PBEsol+SOC gives the Fe-Ga-Al compound Fe3Ga2Al (P4/mmm) a total magnetic moment per atom of 0.3 Bohr magnetons per atom.